Formula; Space group; Functional; Normalized volume derivative of the magnetic moment, (V/M)(dM/dV); Modulus of hydrostatic compression [GPa]
Zr2V3Pt; P63/mmc, #194; r2SCAN meta-GGA; 15.0; 155